Q: What does DFT-r2SCAN give for substitutional N at the O site in amorphous InGaZnO4 quenched at 270 K/ps (O site with Ga–O = 1.82 Å and In–O = 2.14, 2.32 Å before defect formation) (remark: a learned potential made the glass; not checked against measurements, and a related check on crystals missed; a single hole may be bound too weakly; one site in one model)?
A: The effective electron correlation energy (U) is -0.50 eV.